DFT results

- 15R-zinc monosulfide in R3m, ε_biax = +3% in the (0001) plane: Stillinger-Weber (force field) strain energy E_s 10.57 meV atom⁻¹, mean in-plane stress (negative in compression) 3.067 GPa